Computed values

[PBEsol, Reuss's bound at 300 K] ErAlWO6 (P312): Reuss-averaged bulk modulus at 300 K (PBEsol) = 162 GPa
[GGA-PBEsol] Hf2BBi (P6_3/mmc): logarithmic average phonon frequency ω_log = 13.8 meV, London penetration depth λL in the clean limit = 48 nm, intrinsic coherence length ξ0 = 1876 nm, λ⟨ω²⟩ = 287 meV²